Calculated properties

Within PBEsol on r²SCAN geometries, one impact of a neutral 15 eV Ar atom on Cl-modified Si(100) (10.2 Cl nm⁻² added to the bare p(2×2) buckled-dimer reconstruction) (incident along the normal, aimed at a point 0.1 Å from the highest atom, which is Cl, on a line that passes 0.10 Å from Cl 1.0 Å above the top and 1.68 Å from Si at the top, slab at 0 K) (remark: not checked against measurements; one trajectory, not a mean) is found to have a lasting energy change (of the relaxed slab and whatever left it, at rest, over the untouched slab and the free projectile) of 3.37 eV.
Within PBEsol on r²SCAN geometries, one impact of a neutral 50 eV Ar atom on fluorinated monoclinic HfO2(-111), with 18.3 F per nm², after adding 6.1 HF per nm² (incident along the normal, aimed at a point 0.1 Å from the highest Hf atom, on a line that passes 1.11 Å from F 1.6 Å above the top and 1.72 Å from F 1.2 Å above the top, slab at 0 K) (remark: not checked against measurements; a longer run might end differently; one trajectory, not a mean) is found to have a lasting energy change (of the relaxed slab and whatever left it, at rest, over the untouched slab and the free projectile) of 3.49 eV.
Within RPBE on r²SCAN geometries, one impact of a neutral 50 eV Ar atom on bare (100) face of Si<sub>0.5</sub>Ge<sub>0.5</sub> reconstructed into a p(2×2) pattern of tilted dimers (incident along the normal, aimed at a point 0.1 Å from the middle of the widest gap between the top atoms, on a line that passes 0.51 Å from Ge 2.9 Å below the top and 1.52 Å from Ge 4.3 Å below the top, slab at 0 K) (remark: not checked against measurements; the slab is thin for this impact; not converged with the k-mesh; one trajectory, not a mean) is found to have a lasting energy change (of the relaxed slab and whatever left it, at rest, over the untouched slab and the free projectile) of 6.86 eV.
One impact of a neutral 25 eV C atom on reconstructed bare β-Si<sub>3</sub>N<sub>4</sub>(0001) (incident along the normal, on a line that passes 1.78 Å from N 0.8 Å below the top and 0.46 Å from Si 1.9 Å below the top, slab at 0 K) was studied in RPBE on r²SCAN geometries (remark: not checked against measurements; one trajectory, not a mean), where its lasting energy change (of the relaxed slab holding the C and whatever left it, at rest, over the untouched slab and the free projectile) equals -5.74 eV.
One impact of a neutral 25 eV Ar atom on reconstructed amorphous SiO<sub>2</sub> with F (incident along the normal, aimed at a point 0.1 Å from the highest atom, which is F, on a line that passes 0.10 Å from F 0.8 Å above the top and 1.02 Å from Si 0.4 Å below the top, slab at 0 K) was studied in r²SCAN (remark: not checked against measurements; a longer run might end differently; the slab is thin for this impact; one trajectory, not a mean; a learned potential made the glass), where its lasting energy change (of the relaxed slab and whatever left it, at rest, over the untouched slab and the free projectile) equals 4.67 eV.